When the reaction O-[C6H15Si]* + Hf(NMe2)4 → O-Hf(NMe2)3* + [C6H15Si]NMe2 (Hf(NMe2)4 = tetrakis(dimethylamido)hafnium) at a full inhibitor layer of butyl(dimethylamino)dimethylsilane (bound by SiMe2(nBu)(NMe2) + H* → SiC6H15* + C2H7N; 2.5 per nm²), less one molecule per cell, on amorphous HfO₂ with 6.7×10¹⁴ OH/cm² (1.19 nm² supercell, gas pressure 10 Pa) is calculated with transition-state theory on ωB97M-V//r2SCAN+rVV10 (remark: not checked against measurements; from a constrained structure, not a true saddle; one patch of a glass that a learned potential made; other bonds change too; with estimated vibrations), the log10 of the net rate per site in s⁻¹, ignoring competing reactions (150 °C) is -19.0, the log10 of the net rate per site in s⁻¹, ignoring competing reactions (250 °C) is -16.7 and the log10 of the net rate per site in s⁻¹, ignoring competing reactions (350 °C) is -15.1. When the reaction Hf(MeCp)2Me(OMe) → Hf(MeCp)2(OMe)* + Me* (opening one of the surface's Si-O bonds; Hf(MeCp)2Me(OMe) = methoxo(methyl)bis(methylcyclopentadienyl)hafnium) on SiO₂ (amorphous, dried, strained exposed Si, 1.4 free OH/nm²) (surface cell area 1.45 nm²) is calculated with ωB97M-V//r2SCAN+rVV10 (remark: not checked against measurements; one patch of a glass that a learned potential made; the slab has a lower form), the reaction energy (from the separated reactants to the adsorbed products, with the surface annealed) is -3.55 eV.